First-principles data

At the r2SCAN+rVV10 level, C8H7BrO3 (No. 14) shows an avg. Bader charge (C) of 0.32 e, an avg. Bader charge (H) of 0.16 e, an avg. Bader charge (O) of -1.21 e and an avg. Bader charge (Br) of -0.05 e. At the r2SCAN+rVV10 level, SnPbTe2 (No. 166) shows an avg. Bader charge (Pb) of 0.73 e, an avg. Bader charge (Sn) of 0.73 e and an avg. Bader charge (Te) of -0.73 e. According to r2SCAN+rVV10, La4Sb2AsS (No. 10) has an avg. Bader charge (La) of 1.61 e, an avg. Bader charge (Sb) of -1.62 e, an avg. Bader charge (As) of -1.74 e and an avg. Bader charge (S) of -1.47 e. According to r2SCAN, Zn6AuAg5 (No. 65) has an avg. Bader charge (Ag) of -0.28 e, an avg. Bader charge (Au) of -0.81 e and an avg. Bader charge (Zn) of 0.36 e. According to r2SCAN+rVV10, MnLa6Sb2 (No. 189) has an avg. Bader charge (La) of 0.88 e, an avg. Bader charge (Mn) of -1.64 e and an avg. Bader charge (Sb) of -1.83 e. According to r2SCAN, Pd4VTa (No. 47) has an avg. Bader charge (Ta) of 1.33 e, an avg. Bader charge (V) of 1.14 e and an avg. Bader charge (Pd) of -0.62 e. At the r2SCAN+rVV10 level, Tl5FrBr6 (No. 12) shows an avg. Bader charge (Fr) of 0.84 e, an avg. Bader charge (Tl) of 0.67 e and an avg. Bader charge (Br) of -0.70 e. At the r2SCAN level, Ag2Sr3Ge3 (No. 63) shows an avg. Bader charge (Sr) of 1.38 e, an avg. Bader charge (Ag) of -0.60 e and an avg. Bader charge (Ge) of -0.98 e. According to r2SCAN+rVV10, Li6CdI8 (Fm-3m) has an avg. Bader charge (Li) of 0.91 e, an avg. Bader charge (Cd) of 0.90 e and an avg. Bader charge (I) of -0.79 e. At the r2SCAN level, Ga4Pt2PdSr (No. 166) shows an avg. Bader charge (Sr) of 1.39 e, an avg. Bader charge (Pd) of -0.43 e, an avg. Bader charge (Pt) of -1.23 e and an avg. Bader charge (Ga) of 0.37 e. At the r2SCAN level, ZnPt4La (No. 187) shows an avg. Bader charge (La) of 1.76 e, an avg. Bader charge (Pt) of -0.55 e and an avg. Bader charge (Zn) of 0.45 e. According to r2SCAN, CsW2O2F9 (P2/c) has an avg. Bader charge (Cs) of 0.97 e, an avg. Bader charge (W) of 3.31 e, an avg. Bader charge (O) of -0.83 e and an avg. Bader charge (F) of -0.66 e. According to r2SCAN, Sc3Pd12Ga (P4/mmm) has an avg. Bader charge (Sc) of 1.66 e, an avg. Bader charge (Pd) of -0.47 e and an avg. Bader charge (Ga) of 0.67 e. At the r2SCAN level, Rh4LaBa (No. 216) shows an avg. Bader charge (Ba) of 1.04 e, an avg. Bader charge (La) of 1.44 e and an avg. Bader charge (Rh) of -0.62 e. According to r2SCAN, NiTi3Te6 (R-3) has an avg. Bader charge (Ni) of 0.27 e, an avg. Bader charge (Ti) of 1.45 e and an avg. Bader charge (Te) of -0.77 e. At the r2SCAN+rVV10 level, SnHgSe (No. 160) shows an avg. Bader charge (Hg) of -0.02 e, an avg. Bader charge (Sn) of 0.75 e and an avg. Bader charge (Se) of -0.73 e.